Computed values

When V_O + 2 H near the m-HfO2(001)/a-SiO2 interface (distance to interface 1 = 1.5 Å, in m-HfO2) is calculated with DFT (r2SCAN) (remark: one site in one model; the passivant doesn't stay bonded at the defect; includes a wider rearrangement of the stack; its depth differs with its charge; not checked against measurements), the binding energy (positive if bound) relative to 2 separate atoms of interstitial H 4.7 Å into the monoclinic HfO2 (Fermi level at the VBM of monoclinic HfO2) is 0.69 eV.
When a freestanding (-111)-oriented monoclinic Hf0.5Zr0.5O2 (P21/c) thin film with a thickness of 6 cation layers (Hf and Zr in alternate planes, bare, doped with 1 Ti for Hf per 44 Å² cell, dopants in the outermost cation layer) is calculated with PBEsol on r²SCAN+rVV10 geometries (remark: not checked against measurements), the solution energy (taking up rutile TiO2 and giving off monoclinic HfO2) is 0.056 eV per Ti and the change on doping in the vacuum-level step (face near the dopants minus far face) is 0.17 eV.
When gaseous Zr(MeCp)2 (name: bis(methylcyclopentadienyl)zirconium) is calculated with r²SCAN-D4//ωB97X-D3(BJ) (remark: the singlet is spin-contaminated, so the true gap is probably about twice this), the electronic energy of the singlet relative to the triplet is 0.14 eV.
When the reaction IrHCl2* → IrCl2* + H* on Ir(111) is calculated with harmonic transition-state theory on rev-vdW-DF2 (remark: this method missed its lab check on barriers; a bond is so stretched that an adsorbate may be little more than its pieces), the log10 of the backward rate constant in s⁻¹ (300 °C, per site at unit coverages) is 10.2.
We ran PBE0-D3(BJ)/SMD//B3LYP-D4 on aqueous Si-O scission with HF2⁻ as the etching species (Si(OSiH3)F2-OSiH3 cluster for SiO2) (associative pathway, 3 additional explicit waters, etchant concentration 1 mol/L) (remark: this method missed its lab check) and found that its Gibbs energy barrier at 25 °C (largest rise from the reactants or any minimum reached first) is 39.4 kJ/mol and its log10 of the Eyring rate per bond in s⁻¹ (25 °C, 1 mol/L of etchant) is 5.9.
We ran B2GP-PLYP-D3(BJ)//ωB97X-D3(BJ) on the dissociation of BF2(NH2) into BF(NH2) and F in the gas phase (remark: not checked against measurements) and found that its bond dissociation energy at 0 K is 7.25 eV.
We ran optB88-vdW//rev-vdW-DF2 on NH2* on PhEt-covered Mo(110) (1.1 PhEt nm⁻²) (1.75 nm² cell, PhEt: ethylbenzene) (remark: the same calculation in rev-vdW-DF2 missed its lab check on clean surfaces; the clean surface's cell may differ in width) and found that its change in adsorption energy from the clean surface (positive if weaker) is 0.06 eV.
We ran HISS on a defect pair of P replacing Si and a vacant O site in α-quartz SiO2 (total magnetization (μB): 0 for q = +3, 1 for q = +2, metastable minimum for q = +2) (remark: it has rearranged away from the named sites; the pair isn't bound at some charges; an unsure charge correction; other motions may carry the capture; the carrier changes its orbital on the way; such barriers missed their lab check, and real ones can be far lower) and found that its Marcus capture barrier (electron capture at charge +3) is 0.73 eV.